Simulation summary

tetragonal Y3In2Al (space group P4/mmm) by GGA-PBEsol → average DOS within approximately ±0.2 eV of the Fermi level 0.556 states/eV per atom, Drude plasma energy ħω_p averaged over directions 3.307 eV, Drude plasma frequency for light polarized in the basal plane 3.683 eV, directionally averaged resistivity–mean free path product 27.43 10⁻¹⁶ Ω m², basal-plane resistivity scaling figure of merit (ρ0λ) 22.27 10⁻¹⁶ Ω m², ρλ along the c-axis 51.10 10⁻¹⁶ Ω m²
hexagonal Zr2HfN (space group P6_3/mmc) by HSE06 → average DOS within approximately ±0.2 eV of the Fermi level 0.638 states/eV per atom
tetragonal Ti2Ge (space group I4/mcm) by r²SCAN → average DOS within approximately ±0.2 eV of the Fermi level 0.463 states/eV per atom
D019 Fe3Ga (space group P63/mmc), +1.6% biaxial strain in the (10-10) plane by r²SCAN → average DOS within approximately ±0.2 eV of the Fermi level 0.480 states/eV per atom, spin polarization P close to the Fermi level -27.62 %, max. atomic spin moment ms 2.689 μB, E(ε) − E(0) -7.451 meV/atom, mean biaxial stress (tension positive) -0.751 GPa; vs measured: unstrained Fe3Ga (Fm-3m): ordered moment = 2.18 μB (for Fe, 298 K, site D)
Zr2Nb4C3 (space group P-3m1) by r2SCAN+SOC → average DOS within approximately ±0.2 eV of the Fermi level 0.766 states/eV per atom
rhombohedral BaNi3 (space group R-3m), -2% [0001] uniaxial strain by r²SCAN → average DOS within approximately ±0.2 eV of the Fermi level 0.794 states/eV per atom, mean magnitude of the group velocity on the Fermi surface 3.192 10⁵ m/s, E(ε) − E(0) 3.077 meV/atom, uniaxial stress (tension positive) -2.599 GPa
Nb3N (space group P-6m2), on the lattice of Re3N by rVV10 → average DOS within approximately ±0.2 eV of the Fermi level 0.761 states/eV per atom, mean magnitude of the group velocity on the Fermi surface 3.855 10⁵ m/s
trigonal BaIrRhO6 (space group P312) by GGA-PBEsol → average DOS within approximately ±0.2 eV of the Fermi level 0.661 states/eV per atom, arithmetic mean of the Voigt and Reuss shear moduli 33.23 GPa, Hill Young's modulus EH 89.16 GPa, single-crystal elastic constant C11 201.9 GPa, single-crystal elastic constant C12 128.2 GPa, single-crystal elastic constant C13 51.55 GPa
tetragonal Zr7Au (space group P4/mmm), cell parameters taken from Nb7Au by LDA → average DOS within approximately ±0.2 eV of the Fermi level 0.907 states/eV per atom
HfNbNiSi3 (space group Amm2) by HSE06 → average DOS within approximately ±0.2 eV of the Fermi level 0.293 states/eV per atom, arithmetic mean of the Voigt and Reuss shear moduli 76.74 GPa, Hill Young's modulus EH 197.4 GPa, Poisson's ratio (Hill) 0.286, longitudinal sound speed in the polycrystalline material 5.831 km s⁻¹, transverse acoustic velocity vT in polycrystalline form 3.193 km s⁻¹
hexagonal LaIr (space group P6_3/mmc) by LDA+U+SOC → average DOS within approximately ±0.2 eV of the Fermi level 0.405 states/eV per atom
Ag2CuIn (space group Pmmm) by HISS → average DOS within approximately ±0.2 eV of the Fermi level 0.218 states/eV per atom, mean magnitude of the group velocity on the Fermi surface 14.57 10⁵ m/s
trigonal SrMgAg2In2 (space group P-3m1) by optB86b-vdW → average DOS within approximately ±0.2 eV of the Fermi level 0.436 states/eV per atom
cubic MgYPdAg (space group F-43m) by HSE06 → average DOS within approximately ±0.2 eV of the Fermi level 0.581 states/eV per atom, mean magnitude of the group velocity on the Fermi surface 7.329 10⁵ m/s
tetragonal Au2AgCuIn2 (space group P-4m2) by r2SCAN+SOC → average DOS within approximately ±0.2 eV of the Fermi level 0.368 states/eV per atom
YVN2 (space group R-3m), on the lattice of YTaN2 by BLYP → average DOS within approximately ±0.2 eV of the Fermi level 0.668 states/eV per atom, mean magnitude of the group velocity on the Fermi surface 2.270 10⁵ m/s